Computed values

RPBE gives Ga2Ni (P-3m1) a formation energy of -0.1 eV per atom.
MACE-MPA-0 (machine-learned potential) gives TiRu2Ta3 (P4/mmm) a formation energy of -0.3 eV per atom.
DFT-PBE gives CuPtWTi (P4mm) (remark: doubtful: it includes the strain energy of another functional's geometry) a formation energy of -0.1 eV per atom.
PET-OMAD-S (machine-learned potential) predicts that chalcopyrite lithium indium ditelluride has a formation energy of -0.6 eV per atom.
DFT-PBE predicts that K2NiF4-type MgK2F4 has a formation energy of -3.1 eV per atom.
PET-OMat-S (machine-learned potential) gives In3P2As (I-4m2) a formation energy of -0.2 eV per atom.
DFT-PBEsol gives Mg3In2 (R-3m) a formation energy of 0.0 eV per atom.
DFT-PBE gives WNbSi4 (P4/mmm) a formation energy of -0.4 eV per atom.